Simulation summary

Task: estimate the DFT (r2SCAN) result for polar orthorhombic (Pca21) HfO2 with Ti on 6.25% of the cation sites (clamped to the polar phase's (111) plane at +2% biaxial strain, in its own lowest orientation, one quasi-random Hf30Ti2O64 cell) (remark: not checked against measurements).
Answer: shortest edge of the pseudocubic cell 5.047 Å, middle edge of the pseudocubic cell 5.073 Å and longest edge of the pseudocubic cell 5.311 Å

Task: estimate the DFT (PBEsol) result for tetragonal (P42/nmc) HfO2 with Sc on 6.25% of the cation sites, compensating vacancies on 1.56% of the O sites and uncompensated vacancies on 1.56% of the O sites (stress-free, one quasi-random Hf30Sc2O62 cell) (remark: not checked against measurements; the tetragonal cell is distorted, and is tetragonal only on average).
Answer: shortest edge of the pseudocubic cell 5.047 Å, middle edge of the pseudocubic cell 5.082 Å and longest edge of the pseudocubic cell 5.141 Å